Relaxed structures from a DFT study of these cases, among others:
- the reaction 1/2 N2(g) → N(surface) on a rearranged form of bare C54-TiSi2(001), after adsorbing 0.6 N per nm²
- the reaction N(g) → N(surface) on a rearranged form of bare C54-TiSi2(001), after adsorbing 0.6 N per nm²
- the reaction NH3(g) → N(surface) + 3/2 H2(g) on a rearranged form of bare C54-TiSi2(001), after adsorbing 0.6 N per nm²
- the removal of one surface atom as Ti(g) on a rearranged form of bare C54-TiSi2(001), after adsorbing 0.6 N per nm²
- the reaction 1/2 N2(g) → N(surface) on a rearranged form of bare C54-TiSi2(001), after adsorbing 3.8 N per nm²
- the reaction N(g) → N(surface) on a rearranged form of bare C54-TiSi2(001), after adsorbing 3.8 N per nm²
- the reaction NH3(g) → N(surface) + 3/2 H2(g) on a rearranged form of bare C54-TiSi2(001), after adsorbing 3.8 N per nm²
- the removal of one surface atom as Ti(g) on a rearranged form of bare C54-TiSi2(001), after adsorbing 3.8 N per nm²

They can include metastable forms and reference structures, such as a clean host or a free molecule. Learned potentials proposed many of the starting structures, and made any amorphous part.

The surface at one coverage (NSi64Ti32), relaxed in r2SCAN+rVV10 with the first 48 atoms held:
97
Lattice="12.5473 0 0 -1.763 12.492 0 0 0 26" pbc="T T F"
Si 4.962 0.254 2
Ti 2.242 0.781 2
Si 12.07 1.307 2
Si 9.447 1.816 2
Ti 6.727 2.342 2
Si 4.008 2.869 2
Si 1.384 3.377 2
Ti 11.212 3.904 2
Si 8.493 4.43 2
Si 5.869 4.939 2
Ti 3.15 5.465 2
Si 0.43 5.992 2
Si 10.354 6.5 2
Ti 7.634 7.027 2
Si 4.915 7.553 2
Si 2.292 8.062 2
Ti -0.428 8.588 2
Si 9.4 9.115 2
Si 6.776 9.623 2
Ti 4.057 10.15 2
Si 1.338 10.676 2
Si -1.286 11.184 2
Ti 8.542 11.711 2
Si 5.822 12.238 2
Ti 0 0 4.127
Si 9.828 0.527 4.127
Si 7.204 1.035 4.127
Ti 4.485 1.562 4.127
Si 1.765 2.088 4.127
Si 11.689 2.596 4.127
Ti 8.97 3.123 4.127
Si 6.25 3.65 4.127
Si 3.627 4.158 4.127
Ti 0.907 4.684 4.127
Si 10.735 5.211 4.127
Si 8.112 5.719 4.127
Ti 5.392 6.246 4.127
Si 2.673 6.773 4.127
Si 0.049 7.281 4.127
Ti 9.877 7.808 4.127
Si 7.158 8.334 4.127
Si 4.534 8.842 4.127
Ti 1.815 9.369 4.127
Si -0.905 9.896 4.127
Si 9.019 10.404 4.127
Ti 6.299 10.931 4.127
Si 3.58 11.457 4.127
Si 0.956 11.965 4.127
Si 0.948 1.167 6.24
Ti 2.645 3.157 6.247
Si -0.053 3.507 6.249
Si 4.568 5.118 6.159
Si 7.136 12.013 6.199
Ti 6.224 0.019 6.291
Si 3.455 0.606 6.332
Ti 10.789 1.543 6.256
Si 8.011 1.963 6.287
Si 5.354 2.654 6.33
Si 10.022 4.128 6.325
Si 1.969 5.741 6.271
Si 8.957 6.769 6.309
Si 6.401 7.27 6.278
Si 0.902 8.368 6.27
Si 10.812 8.84 6.272
Si 5.34 9.882 6.319
Si 2.76 10.38 6.3
Si 9.761 11.454 6.294
Ti 7.27 4.59 6.371
Ti -0.794 6.174 6.376
Ti 3.629 7.753 6.358
Ti 8.075 9.406 6.378
Ti -0.027 11.019 6.379
Si 0.961 4.551 8.118
Si -0.022 0.171 8.181
Si 5.737 6.054 8.227
Si 3.867 2.057 8.269
Si 9.112 2.866 8.271
Ti 3.474 4.761 8.324
Si 5.823 11.244 8.277
Ti 8.245 12.451 8.315
Ti 6.508 1.884 8.437
Ti 9.449 5.486 8.443
Ti 1.392 7.065 8.415
Si 11.278 7.711 8.416
Si 0.536 9.511 8.448
Ti 10.369 10.137 8.441
Ti 2.583 11.866 8.371
Si 8.728 7.996 8.481
Ti 5.873 8.588 8.493
Si 3.108 9.228 8.499
N 4.527 12.431 8.493
Si 7.155 4.344 9.146
Si 7.849 10.103 9.146
Si 3.805 7.144 9.233
Si 0.101 11.653 9.191
Si -0.729 5.657 9.31
Si 7.362 6.649 9.956

The surface at one coverage (NSi64Ti32), relaxed in r2SCAN+rVV10 with the first 48 atoms held:
97
Lattice="12.5473 0 0 -1.763 12.492 0 0 0 26" pbc="T T F"
Si 4.962 0.254 2
Ti 2.242 0.781 2
Si 12.07 1.307 2
Si 9.447 1.816 2
Ti 6.727 2.342 2
Si 4.008 2.869 2
Si 1.384 3.377 2
Ti 11.212 3.904 2
Si 8.493 4.43 2
Si 5.869 4.939 2
Ti 3.15 5.465 2
Si 0.43 5.992 2
Si 10.354 6.5 2
Ti 7.634 7.027 2
Si 4.915 7.553 2
Si 2.292 8.062 2
Ti -0.428 8.588 2
Si 9.4 9.115 2
Si 6.776 9.623 2
Ti 4.057 10.15 2
Si 1.338 10.676 2
Si -1.286 11.184 2
Ti 8.542 11.711 2
Si 5.822 12.238 2
Ti 0 0 4.127
Si 9.828 0.527 4.127
Si 7.204 1.035 4.127
Ti 4.485 1.562 4.127
Si 1.765 2.088 4.127
Si 11.689 2.596 4.127
Ti 8.97 3.123 4.127
Si 6.25 3.65 4.127
Si 3.627 4.158 4.127
Ti 0.907 4.684 4.127
Si 10.735 5.211 4.127
Si 8.112 5.719 4.127
Ti 5.392 6.246 4.127
Si 2.673 6.773 4.127
Si 0.049 7.281 4.127
Ti 9.877 7.808 4.127
Si 7.158 8.334 4.127
Si 4.534 8.842 4.127
Ti 1.815 9.369 4.127
Si -0.905 9.896 4.127
Si 9.019 10.404 4.127
Ti 6.299 10.931 4.127
Si 3.58 11.457 4.127
Si 0.956 11.965 4.127
Si 8.077 1.996 6.191
Si 10.023 4.15 6.245
Si 1.829 5.701 6.236
Ti -0.86 6.242 6.228
Ti 3.613 7.807 6.245
Si 0.868 8.356 6.239
Si 7.156 11.998 6.185
Ti 6.141 0.039 6.254
Si 3.397 0.479 6.325
Si 0.963 1.175 6.286
Ti 10.806 1.55 6.305
Si 5.522 2.623 6.301
Ti 2.801 3.1 6.331
Si 4.511 5.222 6.271
Si 8.929 6.789 6.263
Si 6.335 7.293 6.29
Si 10.79 8.822 6.296
Si 5.375 9.976 6.325
Si 2.733 10.38 6.291
Si 9.747 11.428 6.296
Si 0.099 3.553 6.429
Ti 7.235 4.633 6.384
Ti 8.084 9.405 6.366
Ti -0.06 10.981 6.362
Si 12.422 0.124 8.187
Si 4.375 1.612 8.215
Si 9.359 2.911 8.174
Si 2.111 4.558 8.321
Si 4.003 6.429 8.341
Ti 1.334 6.998 8.324
Ti 4.99 4.035 8.431
Si -0.439 4.944 8.435
Ti 9.53 5.495 8.389
Si 6.747 6.154 8.445
Si 11.252 7.528 8.366
Ti 5.756 8.636 8.448
Si 2.994 9.006 8.399
Si 0.454 9.415 8.415
Si 5.291 11.398 8.418
Ti 8.06 12.272 8.436
Ti 7.042 1.6 8.451
Si 8.662 7.882 8.457
Ti 10.335 10.089 8.454
Ti 2.444 11.606 8.486
N 8.071 0.143 9.177
Si 7.493 4.059 9.206
Si 7.875 9.864 9.23
Si -0.002 11.55 9.182
Si 4.148 10.15 10.016

The surface at one coverage (N6Si64Ti32), relaxed in r2SCAN+rVV10 with the first 48 atoms held:
102
Lattice="12.5473 0 0 -1.763 12.492 0 0 0 26" pbc="T T F"
Si 4.962 0.254 2
Ti 2.242 0.781 2
Si 12.07 1.307 2
Si 9.447 1.816 2
Ti 6.727 2.342 2
Si 4.008 2.869 2
Si 1.384 3.377 2
Ti 11.212 3.904 2
Si 8.493 4.43 2
Si 5.869 4.939 2
Ti 3.15 5.465 2
Si 0.43 5.992 2
Si 10.354 6.5 2
Ti 7.634 7.027 2
Si 4.915 7.553 2
Si 2.292 8.062 2
Ti -0.428 8.588 2
Si 9.4 9.115 2
Si 6.776 9.623 2
Ti 4.057 10.15 2
Si 1.338 10.676 2
Si -1.286 11.184 2
Ti 8.542 11.711 2
Si 5.822 12.238 2
Ti 0 0 4.127
Si 9.828 0.527 4.127
Si 7.204 1.035 4.127
Ti 4.485 1.562 4.127
Si 1.765 2.088 4.127
Si 11.689 2.596 4.127
Ti 8.97 3.123 4.127
Si 6.25 3.65 4.127
Si 3.627 4.158 4.127
Ti 0.907 4.684 4.127
Si 10.735 5.211 4.127
Si 8.112 5.719 4.127
Ti 5.392 6.246 4.127
Si 2.673 6.773 4.127
Si 0.049 7.281 4.127
Ti 9.877 7.808 4.127
Si 7.158 8.334 4.127
Si 4.534 8.842 4.127
Ti 1.815 9.369 4.127
Si -0.905 9.896 4.127
Si 9.019 10.404 4.127
Ti 6.299 10.931 4.127
Si 3.58 11.457 4.127
Si 0.956 11.965 4.127
Si 0.125 3.478 6.188
Si 9.789 4.259 6.22
Si 4.413 5.193 6.178
Si 0.891 8.322 6.241
Si 10.807 8.848 6.237
Si 5.329 9.855 6.248
Si 3.529 0.64 6.332
Ti 10.732 1.627 6.275
Si 7.996 1.992 6.292
Si 5.397 2.622 6.306
Ti 2.706 3.139 6.31
Si 1.85 5.713 6.278
Ti -0.878 6.222 6.348
Si 8.912 6.815 6.312
Si 6.384 7.315 6.251
Ti 3.589 7.774 6.292
Ti 8.069 9.377 6.265
Si 2.758 10.351 6.273
Ti 0.039 10.917 6.294
Si 9.837 11.554 6.304
Ti 4.466 12.487 6.296
Si 0.887 1.054 6.357
Ti 7.158 4.687 6.363
Si 7.176 12.042 6.495
Si 11.32 3.672 8.107
Si 1.193 4.387 8.231
Si 5.896 6.166 8.25
Si 0.634 9.485 8.319
Si 5.379 11.067 8.297
Ti 4.577 4.019 8.414
Ti 9.484 5.494 8.397
Ti 1.353 7.021 8.372
Si 11.225 7.745 8.392
Si 8.684 8.108 8.429
Ti 10.406 10.196 8.379
Ti 2.37 11.764 8.38
Si -0.496 12.293 8.422
Ti 6.46 1.828 8.511
N 10.602 2.094 8.473
Si 8.94 2.87 8.451
Ti 5.858 8.622 8.459
Si 3.189 9.195 8.457
N 4.299 12.383 8.494
Ti 10.819 0.131 8.623
N 2.537 3.37 8.56
Si 7.702 10.468 8.634
Si 3.241 1.819 8.675
Si 3.807 6.952 8.972
Si 7.239 4.475 9.174
N 2.638 0.362 9.301
N 4.785 2.271 9.277
Si -0.632 5.678 9.322
N 10.638 11.935 9.324
Si 7.473 6.826 9.984

The surface at one coverage (N8Si64Ti32), relaxed in r2SCAN+rVV10 with the first 48 atoms held:
104
Lattice="12.5473 0 0 -1.763 12.492 0 0 0 26" pbc="T T F"
Si 4.962 0.254 2
Ti 2.242 0.781 2
Si 12.07 1.307 2
Si 9.447 1.816 2
Ti 6.727 2.342 2
Si 4.008 2.869 2
Si 1.384 3.377 2
Ti 11.212 3.904 2
Si 8.493 4.43 2
Si 5.869 4.939 2
Ti 3.15 5.465 2
Si 0.43 5.992 2
Si 10.354 6.5 2
Ti 7.634 7.027 2
Si 4.915 7.553 2
Si 2.292 8.062 2
Ti -0.428 8.588 2
Si 9.4 9.115 2
Si 6.776 9.623 2
Ti 4.057 10.15 2
Si 1.338 10.676 2
Si -1.286 11.184 2
Ti 8.542 11.711 2
Si 5.822 12.238 2
Ti 0 0 4.127
Si 9.828 0.527 4.127
Si 7.204 1.035 4.127
Ti 4.485 1.562 4.127
Si 1.765 2.088 4.127
Si 11.689 2.596 4.127
Ti 8.97 3.123 4.127
Si 6.25 3.65 4.127
Si 3.627 4.158 4.127
Ti 0.907 4.684 4.127
Si 10.735 5.211 4.127
Si 8.112 5.719 4.127
Ti 5.392 6.246 4.127
Si 2.673 6.773 4.127
Si 0.049 7.281 4.127
Ti 9.877 7.808 4.127
Si 7.158 8.334 4.127
Si 4.534 8.842 4.127
Ti 1.815 9.369 4.127
Si -0.905 9.896 4.127
Si 9.019 10.404 4.127
Ti 6.299 10.931 4.127
Si 3.58 11.457 4.127
Si 0.956 11.965 4.127
Si -0.183 3.8 6.139
Ti 6.27 0.003 6.223
Si 1.047 0.875 6.191
Si 4.468 5.206 6.242
Ti 3.647 7.798 6.243
Ti 10.85 1.574 6.297
Si 5.415 2.553 6.293
Si 9.915 4.141 6.32
Ti 7.179 4.66 6.336
Si 1.81 5.639 6.349
Ti 11.654 6.243 6.326
Si 8.928 6.789 6.273
Si 6.353 7.262 6.273
Si 0.914 8.332 6.256
Si 10.799 8.811 6.29
Ti 8.086 9.383 6.293
Si 5.381 9.954 6.288
Si 2.805 10.385 6.286
Si 9.88 11.449 6.329
Si 7.228 12.063 6.274
Si 3.555 0.587 6.357
Si 8.129 1.958 6.4
Ti 2.68 3.146 6.361
Ti 0.044 10.959 6.383
N 0.468 2.378 7.015
Ti 4.945 3.937 8.347
Si 4.02 6.405 8.32
Si 5.481 11.371 8.318
Si 9.594 2.872 8.352
Ti 9.402 5.521 8.426
Ti 1.393 7.036 8.378
Si 8.282 7.895 8.387
Ti 5.64 8.573 8.388
Si 3.031 9.06 8.371
Si 0.454 9.37 8.409
Ti 6.342 1.559 8.495
Si 6.586 6.072 8.467
Ti 10.085 9.877 8.51
Ti 2.564 11.775 8.526
Ti 8.682 12.286 8.507
N 3.011 3.427 8.643
Si 11.296 7.562 8.576
Si 3.026 1.724 8.675
N 10.966 1.764 8.669
Si 0.094 2.279 8.749
Si -0.746 12.106 8.667
Si 1.813 4.65 8.797
Si -0.641 5.266 8.813
N 0.645 11.088 8.763
Si 7.466 3.946 9.04
Si 7.546 10.042 8.951
N 4.544 1.124 9.241
N 1.419 1.208 9.222
N 0.344 3.854 9.342
N 10.321 11.606 9.319
Si 4.205 10.229 9.981

The surface at one coverage (N12Si64Ti32), relaxed in r2SCAN+rVV10 with the first 48 atoms held:
108
Lattice="12.5473 0 0 -1.763 12.492 0 0 0 26" pbc="T T F"
Si 4.962 0.254 2
Ti 2.242 0.781 2
Si 12.07 1.307 2
Si 9.447 1.816 2
Ti 6.727 2.342 2
Si 4.008 2.869 2
Si 1.384 3.377 2
Ti 11.212 3.904 2
Si 8.493 4.43 2
Si 5.869 4.939 2
Ti 3.15 5.465 2
Si 0.43 5.992 2
Si 10.354 6.5 2
Ti 7.634 7.027 2
Si 4.915 7.553 2
Si 2.292 8.062 2
Ti -0.428 8.588 2
Si 9.4 9.115 2
Si 6.776 9.623 2
Ti 4.057 10.15 2
Si 1.338 10.676 2
Si -1.286 11.184 2
Ti 8.542 11.711 2
Si 5.822 12.238 2
Ti 0 0 4.127
Si 9.828 0.527 4.127
Si 7.204 1.035 4.127
Ti 4.485 1.562 4.127
Si 1.765 2.088 4.127
Si 11.689 2.596 4.127
Ti 8.97 3.123 4.127
Si 6.25 3.65 4.127
Si 3.627 4.158 4.127
Ti 0.907 4.684 4.127
Si 10.735 5.211 4.127
Si 8.112 5.719 4.127
Ti 5.392 6.246 4.127
Si 2.673 6.773 4.127
Si 0.049 7.281 4.127
Ti 9.877 7.808 4.127
Si 7.158 8.334 4.127
Si 4.534 8.842 4.127
Ti 1.815 9.369 4.127
Si -0.905 9.896 4.127
Si 9.019 10.404 4.127
Ti 6.299 10.931 4.127
Si 3.58 11.457 4.127
Si 0.956 11.965 4.127
Ti 10.726 1.574 6.212
Si 8.006 2.129 6.232
Si 5.377 2.612 6.243
Si -0.041 3.676 6.241
Si 9.906 4.138 6.225
Ti 7.173 4.69 6.249
Ti -0.861 6.217 6.227
Si 9.003 6.698 6.25
Si 3.502 0.585 6.282
Si 0.897 0.973 6.349
Si 1.93 5.648 6.309
Si 6.385 7.231 6.283
Si 0.872 8.447 6.313
Si 10.818 8.782 6.275
Ti 8.117 9.36 6.259
Si 5.427 9.863 6.289
Si 2.724 10.365 6.29
Si 9.774 11.523 6.281
Si 7.172 12.027 6.27
Ti 4.513 12.475 6.253
Ti 2.638 3.097 6.356
Si 4.535 5.254 6.372
Ti 3.626 7.768 6.368
Ti -0.056 10.924 6.395
Si 5.676 1.292 8.32
Si 10.009 2.791 8.284
Si -0.426 4.974 8.349
Ti 9.986 10.056 8.283
Si 10.907 0.237 8.396
Ti 8.294 0.908 8.39
Si 7.764 3.534 8.413
Ti 9.565 5.342 8.421
Ti 1.321 7.045 8.438
Si 11.083 7.462 8.359
Si 8.732 7.817 8.399
Ti 6.288 8.593 8.42
Si 5.096 11.042 8.38
Ti 2.342 11.76 8.442
Ti 0.072 2.357 8.467
Ti 5.188 3.777 8.477
Si 7.126 6.007 8.494
Si 3.364 9.359 8.518
Si 7.523 10.95 8.473
Si 3.364 1.788 8.592
N 2.011 2.861 8.596
N 3.257 7.644 8.633
Si 2.312 4.519 8.683
Si 4.408 6.382 8.696
Si 0.508 9.555 8.723
N -0.704 10.724 8.682
Si -0.562 12.405 8.76
N 6.757 2.336 9.202
N 11.182 3.742 9.161
N 2.724 0.376 9.339
N 0.956 5.338 9.315
N -0.141 8.081 9.296
N 12.315 0.634 9.386
N 3.797 4.937 9.368
N 5.884 6.864 9.385
N 2.015 9.991 9.373

The surface at one coverage (N12Si64Ti32), relaxed in r2SCAN+rVV10 with the first 48 atoms held:
108
Lattice="12.5473 0 0 -1.763 12.492 0 0 0 26" pbc="T T F"
Si 4.962 0.254 2
Ti 2.242 0.781 2
Si 12.07 1.307 2
Si 9.447 1.816 2
Ti 6.727 2.342 2
Si 4.008 2.869 2
Si 1.384 3.377 2
Ti 11.212 3.904 2
Si 8.493 4.43 2
Si 5.869 4.939 2
Ti 3.15 5.465 2
Si 0.43 5.992 2
Si 10.354 6.5 2
Ti 7.634 7.027 2
Si 4.915 7.553 2
Si 2.292 8.062 2
Ti -0.428 8.588 2
Si 9.4 9.115 2
Si 6.776 9.623 2
Ti 4.057 10.15 2
Si 1.338 10.676 2
Si -1.286 11.184 2
Ti 8.542 11.711 2
Si 5.822 12.238 2
Ti 0 0 4.127
Si 9.828 0.527 4.127
Si 7.204 1.035 4.127
Ti 4.485 1.562 4.127
Si 1.765 2.088 4.127
Si 11.689 2.596 4.127
Ti 8.97 3.123 4.127
Si 6.25 3.65 4.127
Si 3.627 4.158 4.127
Ti 0.907 4.684 4.127
Si 10.735 5.211 4.127
Si 8.112 5.719 4.127
Ti 5.392 6.246 4.127
Si 2.673 6.773 4.127
Si 0.049 7.281 4.127
Ti 9.877 7.808 4.127
Si 7.158 8.334 4.127
Si 4.534 8.842 4.127
Ti 1.815 9.369 4.127
Si -0.905 9.896 4.127
Si 9.019 10.404 4.127
Ti 6.299 10.931 4.127
Si 3.58 11.457 4.127
Si 0.956 11.965 4.127
Si 5.465 2.572 6.208
Ti 7.225 4.7 6.245
Si 8.963 6.769 6.236
Si 10.786 8.844 6.23
Si 5.376 9.899 6.201
Si 9.833 11.461 6.242
Ti 6.324 0.046 6.311
Si 0.976 0.979 6.273
Ti 10.762 1.549 6.261
Si 8.016 2.145 6.282
Si 0.011 3.599 6.265
Si 9.924 4.129 6.258
Si 4.444 5.287 6.339
Si 1.827 5.656 6.293
Ti 11.665 6.211 6.298
Si 6.334 7.249 6.282
Si 0.882 8.378 6.292
Ti 8.089 9.381 6.277
Ti 0.007 10.929 6.293
Si 7.212 11.991 6.263
Si 3.52 0.552 6.397
Ti 2.732 3.126 6.352
Ti 3.629 7.831 6.379
Si 2.717 10.365 6.394
N 6.515 0.053 8.31
Ti 9.511 5.49 8.345
Si 11.057 7.698 8.344
Ti 5.966 8.752 8.325
Ti 10.165 10.098 8.343
Si 11.169 0.103 8.393
Ti 8.453 0.83 8.382
Ti 0.239 2.117 8.386
Si 10.255 2.95 8.427
Si 7.898 3.471 8.369
Ti 5.127 3.844 8.44
Si -0.46 4.645 8.41
Si 6.896 6.078 8.406
Si 8.593 7.895 8.356
Si 7.692 10.892 8.358
Si 1.921 4.472 8.527
Ti 1.126 7.034 8.46
Si 0.146 9.603 8.481
Ti 2.868 11.93 8.456
Si -0.727 12.047 8.513
N 3.145 3.239 8.568
N 4.088 8.068 8.574
Si 4.049 6.365 8.689
Si 3.105 1.553 8.846
Si 2.945 9.309 8.864
N 6.604 2.82 9.31
N 5.468 5.635 9.328
N 2.551 5.856 9.306
N 1.597 0.973 9.358
N 1.401 8.802 9.38
N 6.445 10.316 9.428
N 4.457 1.029 9.703
N 3.637 10.586 9.718
Si 6.148 1.25 9.771
Si 5.164 11.386 9.775
N 7.245 0.312 10.657

The surface at one coverage (N18Si64Ti32), relaxed in r2SCAN+rVV10 with the first 48 atoms held:
114
Lattice="12.5473 0 0 -1.763 12.492 0 0 0 26" pbc="T T F"
Si 4.962 0.254 2
Ti 2.242 0.781 2
Si 12.07 1.307 2
Si 9.447 1.816 2
Ti 6.727 2.342 2
Si 4.008 2.869 2
Si 1.384 3.377 2
Ti 11.212 3.904 2
Si 8.493 4.43 2
Si 5.869 4.939 2
Ti 3.15 5.465 2
Si 0.43 5.992 2
Si 10.354 6.5 2
Ti 7.634 7.027 2
Si 4.915 7.553 2
Si 2.292 8.062 2
Ti -0.428 8.588 2
Si 9.4 9.115 2
Si 6.776 9.623 2
Ti 4.057 10.15 2
Si 1.338 10.676 2
Si -1.286 11.184 2
Ti 8.542 11.711 2
Si 5.822 12.238 2
Ti 0 0 4.127
Si 9.828 0.527 4.127
Si 7.204 1.035 4.127
Ti 4.485 1.562 4.127
Si 1.765 2.088 4.127
Si 11.689 2.596 4.127
Ti 8.97 3.123 4.127
Si 6.25 3.65 4.127
Si 3.627 4.158 4.127
Ti 0.907 4.684 4.127
Si 10.735 5.211 4.127
Si 8.112 5.719 4.127
Ti 5.392 6.246 4.127
Si 2.673 6.773 4.127
Si 0.049 7.281 4.127
Ti 9.877 7.808 4.127
Si 7.158 8.334 4.127
Si 4.534 8.842 4.127
Ti 1.815 9.369 4.127
Si -0.905 9.896 4.127
Si 9.019 10.404 4.127
Ti 6.299 10.931 4.127
Si 3.58 11.457 4.127
Si 0.956 11.965 4.127
Ti 10.75 1.558 6.248
Si 8.035 2.071 6.231
Si -0.077 3.714 6.221
Si 9.901 4.109 6.244
Si 4.43 5.218 6.221
Si 8.902 6.795 6.233
Si 10.826 8.787 6.201
Si 2.721 10.431 6.195
Si 9.843 11.466 6.245
Si 3.585 0.615 6.31
Si 0.955 0.95 6.308
Si 5.431 2.566 6.274
Ti 2.669 3.077 6.328
Ti 7.173 4.687 6.314
Si 6.318 7.268 6.33
Ti 8.084 9.371 6.264
Si 5.345 9.93 6.271
Ti 0.015 10.903 6.327
Si 7.213 11.973 6.254
Ti 4.493 12.487 6.337
Si 1.81 5.754 6.396
Ti 3.673 7.837 6.442
Si 0.925 8.271 6.375
Ti 11.563 6.192 6.468
Ti 9.245 5.371 8.205
Si 8.499 7.975 8.332
Ti 10.197 9.977 8.301
Si 11.069 0.092 8.359
Ti 8.556 0.781 8.388
Ti 0.253 2.331 8.437
Si 10.192 2.838 8.379
Si 7.872 3.118 8.376
Ti 5.125 3.985 8.421
N 3.832 7.932 8.36
Si 7.553 10.834 8.364
Ti 2.382 11.672 8.367
N 2.138 3.037 8.507
N 11.125 6.078 8.484
Ti 5.808 8.71 8.534
N -0.488 10.606 8.467
Si 6.07 1.207 8.59
Si 3.352 1.813 8.609
Si 2.236 4.764 8.605
Si 0.693 9.344 8.579
Si -0.438 12.302 8.631
N 7.063 4.631 8.664
Si 6.868 6.366 8.676
Si 5.109 11.417 8.797
N 3.768 5.133 9.249
N 2.785 0.362 9.27
N -0.071 0.537 9.305
N 4.856 2.253 9.319
N 2.037 10.032 9.336
N 11.459 3.442 9.417
N 9.788 8.398 9.447
Si 4.1 6.728 9.647
Si -0.633 5.062 9.705
N 1.074 5.306 9.725
Si 11.122 7.367 9.701
N 0.093 8.173 9.654
Si 3.321 9.039 9.665
N 4.763 9.985 9.719
N 5.785 6.993 9.797
N 2.933 7.602 10.649
Ti 1.029 6.92 10.726
N 11.608 6.249 10.956

The surface at one coverage (N18Si64Ti32, net moment 1.9 μB), relaxed in r2SCAN+rVV10 with the first 48 atoms held:
114
Lattice="12.5473 0 0 -1.763 12.492 0 0 0 26" pbc="T T F"
Si 4.962 0.254 2
Ti 2.242 0.781 2
Si 12.07 1.307 2
Si 9.447 1.816 2
Ti 6.727 2.342 2
Si 4.008 2.869 2
Si 1.384 3.377 2
Ti 11.212 3.904 2
Si 8.493 4.43 2
Si 5.869 4.939 2
Ti 3.15 5.465 2
Si 0.43 5.992 2
Si 10.354 6.5 2
Ti 7.634 7.027 2
Si 4.915 7.553 2
Si 2.292 8.062 2
Ti -0.428 8.588 2
Si 9.4 9.115 2
Si 6.776 9.623 2
Ti 4.057 10.15 2
Si 1.338 10.676 2
Si -1.286 11.184 2
Ti 8.542 11.711 2
Si 5.822 12.238 2
Ti 0 0 4.127
Si 9.828 0.527 4.127
Si 7.204 1.035 4.127
Ti 4.485 1.562 4.127
Si 1.765 2.088 4.127
Si 11.689 2.596 4.127
Ti 8.97 3.123 4.127
Si 6.25 3.65 4.127
Si 3.627 4.158 4.127
Ti 0.907 4.684 4.127
Si 10.735 5.211 4.127
Si 8.112 5.719 4.127
Ti 5.392 6.246 4.127
Si 2.673 6.773 4.127
Si 0.049 7.281 4.127
Ti 9.877 7.808 4.127
Si 7.158 8.334 4.127
Si 4.534 8.842 4.127
Ti 1.815 9.369 4.127
Si -0.905 9.896 4.127
Si 9.019 10.404 4.127
Ti 6.299 10.931 4.127
Si 3.58 11.457 4.127
Si 0.956 11.965 4.127
Si 0.945 1.037 6.222
Si 8.063 2.075 6.208
Si 5.351 2.608 6.209
Si -0.059 3.708 6.246
Si 6.337 7.283 6.222
Si 0.908 8.32 6.208
Si 10.743 8.854 6.209
Si 5.333 9.954 6.246
Si 3.546 0.419 6.301
Ti 10.794 1.56 6.314
Si 9.862 4.278 6.295
Si 4.453 5.197 6.252
Si 1.865 5.721 6.295
Si 8.938 6.665 6.301
Ti 3.639 7.806 6.314
Si 2.707 10.524 6.295
Si 9.845 11.443 6.252
Si 7.257 11.967 6.295
Ti 6.34 0.029 6.388
Ti 2.651 3.13 6.408
Ti 7.104 4.649 6.359
Ti -0.815 6.275 6.388
Ti 8.043 9.376 6.408
Ti -0.051 10.895 6.359
N 6.483 0.279 8.343
Si 10.177 3.017 8.275
Ti 4.912 3.725 8.342
N 6.828 4.627 8.304
N -0.672 6.525 8.343
Si 3.022 9.263 8.275
Ti 10.305 9.971 8.342
N -0.328 10.873 8.304
Si 11.34 0.073 8.393
Si 3.222 1.415 8.409
Ti 0.262 2.291 8.436
Si 4.185 6.319 8.393
Si 8.614 7.662 8.409
Ti 5.654 8.537 8.436
Ti 8.519 0.857 8.451
Si 2.359 4.655 8.507
Ti 1.364 7.103 8.451
Si 7.751 10.901 8.507
Si 7.101 6.054 9.326
Si -0.054 12.3 9.326
N 0.152 0.576 9.419
N 8.851 2.691 9.418
N 11.431 3.626 9.358
N 5.544 6.822 9.419
N 1.696 8.937 9.418
N 4.276 9.872 9.358
Si 5.366 1.12 9.464
Si -0.46 5.219 9.501
Si 10.759 7.366 9.464
Si 4.932 11.464 9.501
Si 7.364 3.567 9.591
N 1.227 5.299 9.619
Si 0.209 9.813 9.591
N 6.619 11.545 9.619
N 5.957 2.668 9.816
N -1.198 8.914 9.816
N 7.853 4.98 10.544
N 0.698 11.226 10.544
Ti 9.712 4.456 10.577
N 10.885 5.978 10.564
Ti 2.557 10.702 10.577
N 3.73 12.224 10.564
